Simulation summary

rev-vdW-DF2 gives the loss of one H atom from adsorbed BH2OH to the Mo(111) surface, leaving BHOH* and H* a TS B···H distance (bond cleavage) of 1.72 Å, a magnitude of the imaginary vibrational wavenumber at the saddle point, slab kept rigid of 559 cm⁻¹, a Q_ads^TS (Bader, net) of -0.76 e and a zero-point vibrational energy correction to the forward reaction barrier of -0.08 eV.
rev-vdW-DF2 gives the loss of one H atom from adsorbed BHCl to the W(110) surface, leaving BCl* and H* a TS B···H distance (bond cleavage) of 1.68 Å, a magnitude of the imaginary vibrational wavenumber at the saddle point, slab kept rigid of 544 cm⁻¹, a Q_ads^TS (Bader, net) of -0.84 e and a zero-point vibrational energy correction to the forward reaction barrier of -0.08 eV.